r2SCAN+rVV10//rev-vdW-DF2 predicts that the reaction Ru(cymene)(chd)* → Ru(cyclo[CH2CHCHCHCHCH])(cymene)* + H* on Ru(0001) precovered with 5.0 H per nm² (1.59 nm² cell, chd: 1,3-cyclohexadiene, cymene: p-cymene) (remark: the same calculation in rev-vdW-DF2 missed its lab check on clean surfaces' barriers; the search may have missed a lower arrangement of the layer; any barrier to entering the layer is left out) has a TS energy vs. gas-phase reactant of -1.27 eV. r2SCAN+rVV10//rev-vdW-DF2 gives the reaction MoOCl4* → MoOCl3* + Cl* on Mo(110) precovered with 5.3 Cl per nm² (1.12 nm² cell) (remark: the same calculation in rev-vdW-DF2 missed its lab check on clean surfaces' barriers; the layer rearranges into a higher form than its reference, and a lower one may exist) a TS energy vs. gas-phase reactant of -4.87 eV. RPBE//rev-vdW-DF2 gives CH<sub>3</sub>OH* → CH<sub>2</sub>OH* + H* on Rh(111) precovered with 9.9 CO/nm² (slab cell with a surface area of 1.01 nm²) (remark: the barrier may be too high, as the path starts above the reactants' lowest state; any barrier to entering the layer is left out) a TS energy vs. gas-phase reactant of 1.36 eV. RPBE//rev-vdW-DF2 gives the reaction SiCl3F* → SiCl2F* + Cl* on Ni/Si-terminated NiSi(111) a TS energy vs. gas-phase reactant of 0.97 eV. optB88-vdW//rev-vdW-DF2 gives *AlHCl<sub>2</sub> → *AlHCl + *Cl over Ir(111) (remark: the same calculation in rev-vdW-DF2 missed its lab check) a TS energy vs. gas-phase reactant of -2.63 eV. rev-vdW-DF2 predicts that H atom transfer from adsorbed SiHCl<sub>3</sub> to the Si-terminated C54-TiSi<sub>2</sub>(111) surface, leaving SiCl<sub>3</sub>* (remark: this method missed its lab check; an earlier saddle may be higher; only an estimate, as no saddle converged; the top lies below the separated reactants or products) has a TS energy vs. gas-phase reactant of -0.41 eV. RPBE//rev-vdW-DF2 gives the dissociation of adsorbed cyclo[C(CH<sub>2</sub>CH<sub>3</sub>)(SiH<sub>3</sub>)CHCHCHCH] into adsorbed EtCp and SiH<sub>3</sub> on the Si-terminated (111) surface of CoSi<sub>2</sub> a TS energy vs. gas-phase reactant of 1.21 eV. r2SCAN+rVV10//rev-vdW-DF2 predicts that the reaction Al(CH3CH(CH2)CH3)3* → Al(CH3CH(CH2)CH3)2* + CH3CH(CH2)CH3* on Al-terminated θ-CuAl2(001) precovered with 1.6 dmap per nm² (1.83 nm² cell, dmap: 1-dimethylamino-2-propoxide) (remark: the same calculation in rev-vdW-DF2 missed its lab check on clean surfaces' barriers; the surface itself rearranges; the layer rearranges into a higher form than its reference, and a lower one may exist) has a TS energy vs. gas-phase reactant of -0.61 eV.